According to r²SCAN, a neutral vacancy on the Ba sublattice in BaCuBiAs [P4/nmm] (32-atom cell) has an average outward breathing displacement of the defect's nearest neighbours of -0.041 Å and a largest host-atom relaxation distance of 0.160 Å.

According to r²SCAN, a neutral vacancy on the Sr sublattice (11-fold site) in Sr₆PtBi₂ [P6̄2m] (27-atom cell) has an average outward breathing displacement of the defect's nearest neighbours of -0.108 Å and a largest host-atom relaxation distance of 1.058 Å.